DFT results

r2SCAN+rVV10//rev-vdW-DF2 run on the reaction SiCl2I2* → SiCl2I* + I* on Si-terminated hexagonal MoSi2(10-11) (remark: not checked against measurements; the surface itself rearranges) finished: ΔE of reaction with adsorbates at infinite separation = -1.56 eV
RPBE//rev-vdW-DF2 run on conversion of adsorbed CH2CC and adsorbed oxygen into adsorbed CHCC and adsorbed OH on Ir(211) (remark: not checked against measurements) finished: ΔE of reaction with adsorbates at infinite separation = 0.67 eV
ωB97M-V//r2SCAN+rVV10 run on β-Si3N4(0001) surface terminated with 6.0 OH nm⁻² and 6.0 NH nm⁻², reaction O-H* + Mo(NtBu)2(NMe2)2 → O-Mo(NtBu)(NHtBu)(NMe2)2* (Mo(NtBu)2(NMe2)2 = bis(tert-butylimido)bis(dimethylamido)molybdenum), 1.50 nm² supercell (remark: not checked against measurements; the slab has a lower form) finished: energy of the adsorbed products relative to the separated reactants = -1.25 eV
RPBE//rev-vdW-DF2 run on elementary step CH3CH2OH* → CH2CH2OH* + H* on CO-covered Rh(111) with 9.9 preadsorbed CO per nm², surface cell area 1.01 nm² (remark: not checked against measurements) finished: ΔE of reaction with adsorbates at infinite separation = 1.31 eV
HSE06-D3(BJ)//r2SCAN+rVV10 run on OH-terminated amorphous Al2O3 (7.2 OH nm⁻²), reaction Hf(MeCp)2Me(OMe) → Hf(MeCp)2(OMe)* + Me* (Hf(MeCp)2Me(OMe) = methoxo(methyl)bis(methylcyclopentadienyl)hafnium), 2.22 nm² supercell (remark: not checked against measurements; one patch of a glass that a learned potential made; other bonds change too; the slab has a lower form) finished: energy of the adsorbed products relative to the separated reactants = -0.86 eV
rev-vdW-DF2//r2SCAN+rVV10 run on clean GaN(10-10), reaction Sc (adatom) + Ga (top layer) → Sc (top layer) + Ga (adatom) (an adatom's exchange into the top layer), 1.32 nm² cell (remark: not checked against measurements) finished: E_rxn = -1.56 eV, ΔE_r to the product at the lowest-energy site found = -1.63 eV
rev-vdW-DF2 run on splitting of surface-bound SiH3OCH(CH2N(CH3)2)(CH3) into surface-bound SiH2OCH(CH2N(CH3)2)(CH3) and one hydrogen adatom on the NiSi(111) face terminated by both nickel and silicon (remark: not checked against measurements) finished: ΔE of reaction with adsorbates at infinite separation = -1.14 eV
RPBE//r2SCAN+rVV10 run on monolayer MoS2, etch step F2(g) → 2 F (together on 1 S) (F2 breaking its F-F bond), 1.40 nm² surface cell (remark: not checked against measurements) finished: reaction energy from the separated reactants to the product = -1.14 eV
RPBE//rev-vdW-DF2 run on *CH3NH2 → *CH2NH2 + *H over Ru(0001) (remark: not checked against measurements) finished: ΔE of reaction with adsorbates at infinite separation = 0.11 eV
optB88-vdW//rev-vdW-DF2 run on reaction SiOCH(CH3)2* → CH3CH(CH3)O* + Si* on Si-terminated C49-TiSi2(021) (axes a < c < b) (remark: not checked against measurements) finished: ΔE of reaction with adsorbates at infinite separation = -0.33 eV
rev-vdW-DF2 run on reaction SiN(CH3)2* + H* → HN(CH3)2* + Si* on Ru/Si-terminated CsCl-type RuSi(110) (remark: not checked against measurements) finished: ΔE of reaction with adsorbates at infinite separation = 0.51 eV
ωB97M-V//r2SCAN+rVV10 run on amorphous HfO2 with 6.7 OH per nm², reaction O-H* + BuCHCH2 → O-(BuCHCH2·H)* (BuCHCH2 = 1-hexene), 1.19 nm² cell (remark: not checked against measurements; includes a surface proton's move; one patch of a glass that a learned potential made) finished: adsorbed-product state energy with respect to the isolated reactants (with annealing of the surface) = -0.61 eV
rev-vdW-DF2 run on CH3CH2C* dissociation into CH3CHC* + H* on ScSi(010) (Sc/Si termination, c < a < b setting) (remark: not checked against measurements; the program warned about an electronic state) finished: ΔE of reaction with adsorbates at infinite separation = -0.05 eV
rev-vdW-DF2//r2SCAN+rVV10 run on bare W(110), reaction Mo(NMe2)4 → Mo(NMe2)3* + NMe2* (Mo(NMe2)4 = tetrakis(dimethylamido)molybdenum) at a full inhibitor layer of acetylacetone (enol) (bound by Hacac → C5H7O2* + ½ H2; 2.7 per nm²), less one molecule per cell,, 1.48 nm² cell (remark: not checked against measurements) finished: energy of the adsorbed products relative to the separated reactants = 0.10 eV
rev-vdW-DF2//r2SCAN+rVV10 run on otherwise clean Si(111)-2×2 with adatoms, reaction Cl* + H* → HCl(g) (recombinative desorption) at an adatom and the nearest rest atom (Si-Cl and Si-H), 1.54 nm² cell (remark: not checked against measurements) finished: E_rxn to fully separated products = 2.42 eV, ΔE_rxn (adsorbed products, before desorption) = 2.04 eV, energy cost of desorbing the gaseous product from the surface = 0.38 eV
r2SCAN+rVV10//rev-vdW-DF2 run on splitting of surface-bound MoNF3 into surface-bound MoF3 and one nitrogen adatom on the (001) face of beta-Mo2N terminated by molybdenum and nitrogen (remark: this method puts whole depositions too far uphill) finished: ΔE of reaction with adsorbates at infinite separation = 0.64 eV
rev-vdW-DF2//r2SCAN+rVV10 run on amorphous Ta2O5 with 4.7 OH per nm², reaction Ru(tmm)(CO)3 → Ru(tmm)(CO)2* + CO (Ru(tmm)(CO)3 = tricarbonyl(trimethylenemethane)ruthenium) at a full inhibitor layer of butanethiol (bound by BuSH + OH* → C4H9S* + H2O; 3.1 per nm²), less one molecule per cell,, 1.27 nm² cell (remark: not checked against measurements; one patch of a glass that a learned potential made; the slab has a lower form) finished: energy of the adsorbed products relative to the separated reactants = 0.77 eV, ΔE_rxn (separated reactants → separated products) = 1.07 eV
HSE06-D3(BJ)//r2SCAN+rVV10 run on hydroxylated monoclinic ZrO2(-111) with 4.5 bridging OH nm⁻², reaction [C4H9O]* + Ru(tmm)(CO)3 → [C4H9O]Ru(tmm)(CO)2* + CO (Ru(tmm)(CO)3 = tricarbonyl(trimethylenemethane)ruthenium) at a full inhibitor layer of butanal (bound by butanal + H* → C4H9O*; 3.0 per nm²), less one molecule per cell,, 1.33 nm² supercell (remark: not checked against measurements; the separated products may be too high) finished: ΔE_rxn (separated reactants → separated products) = 1.18 eV
rev-vdW-DF2 run on conversion of adsorbed CoCl2 and adsorbed aluminum into adsorbed AlCl and adsorbed CoCl on Co(0001) (remark: this method puts whole depositions too far uphill) finished: ΔE of reaction with adsorbates at infinite separation = -0.39 eV
RPBE//rev-vdW-DF2 run on *H2O → *OH + *H over Ni(111) (remark: not checked against measurements) finished: ΔE of reaction with adsorbates at infinite separation = -0.17 eV
rev-vdW-DF2 run on reaction Ti(N(CH3)2)2(NH2)* → Ti(N(CH3)2)2* + NH2* on N/Ti-terminated TiN(100) (remark: this method puts whole depositions too far uphill) finished: ΔE of reaction with adsorbates at infinite separation = 1.08 eV
rev-vdW-DF2 run on CH3C(CH3)N(a) → CH3C(CH2)N(a) + H(a) on NiAl(110)-Al/Ni (remark: not checked against measurements) finished: ΔE of reaction with adsorbates at infinite separation = 0.33 eV
rev-vdW-DF2 run on CH3OH* + F* → CH3O* + HF* on Mo(110) (10.7 F/nm² precoverage), surface cell area 1.12 nm² (remark: not checked against measurements; the layer rearranges into a lower form than its reference; the layer rearranges into a higher form than its reference, and a lower one may exist; an adsorbed state may be short-lived; the layer has a lower arrangement that the search missed) finished: ΔE of reaction with adsorbates at infinite separation = -0.08 eV
optB88-vdW//rev-vdW-DF2 run on decomposition of adsorbed Si(CH3)(CHCH2) to adsorbed SiCH3 and adsorbed CH2CH on Al-terminated θ-CuAl2(001) (remark: not checked against measurements) finished: ΔE of reaction with adsorbates at infinite separation = -0.20 eV